Formula & Method & Remark & log10 k$_{des}$ (s⁻¹) at 200 °C & log10 k$_{des}$ (s⁻¹) at 300 °C & log10 k$_{des}$ (s⁻¹) at 400 °C \\
\hline
adsorbed CH$_{3}$F on Ir(211) & detailed balance with unit sticking on r²SCAN+rVV10//rev-vdW-DF2 & the same calculation in rev-vdW-DF2 missed its lab check on binding energies & 9.8 & 10.6 & 11.0 \\